First-principles data

Meep, on r2SCAN+U with the gap of HSE06 predicts that Y3CuO6 (space group P-1) has a WGP extinction ratio at 365 nm of 9.5 dB and a WGP transmittance at 365 nm of 75 %.
Meep, on r2SCAN predicts that TiHf5C5 (space group No. 12) has a WGP extinction ratio at 365 nm of 23.9 dB and a WGP transmittance at 365 nm of 66 %.
Meep, on r2SCAN gives Hf3AsN (space group Cmcm) a WGP extinction ratio at 365 nm of 23.0 dB and a WGP transmittance at 365 nm of 65 %.
Meep, on r2SCAN predicts that Rh5Fe2Si (space group No. 123) has a WGP extinction ratio at 365 nm of 32.2 dB and a WGP transmittance at 365 nm of 69 %.
Meep, on r2SCAN+rVV10 predicts that Hg3AgY4 (space group No. 139) has a WGP extinction ratio at 365 nm of 26.6 dB and a WGP transmittance at 365 nm of 66 %.
Meep, on r2SCAN gives GaNb4C2 (space group No. 194) a WGP extinction ratio at 365 nm of 34.1 dB and a WGP transmittance at 365 nm of 64 %.
Meep, on r2SCAN+rVV10 with the gap of HSE06 predicts that vanadium diselenide (space group No. 187) has a WGP extinction ratio at 365 nm of 28.2 dB and a WGP transmittance at 365 nm of 64 %.
Meep, on r2SCAN predicts that fcc cobalt has a WGP extinction ratio at 365 nm of 32.8 dB and a WGP transmittance at 365 nm of 69 %.
Meep, on r2SCAN predicts that Pd4PrSb2 (space group No. 136) has a WGP extinction ratio at 365 nm of 21.0 dB and a WGP transmittance at 365 nm of 64 %.
Meep, on r2SCAN+rVV10 predicts that BiRhSr (space group No. 14) has a WGP extinction ratio at 365 nm of 20.9 dB and a WGP transmittance at 365 nm of 65 %.
Meep, on r2SCAN+rVV10 gives Pd2GaTe (space group P21/c) a WGP extinction ratio at 365 nm of 26.2 dB and a WGP transmittance at 365 nm of 65 %.
Meep, on r2SCAN gives Heusler MnNi2Ge a WGP extinction ratio at 365 nm of 33.7 dB and a WGP transmittance at 365 nm of 64 %.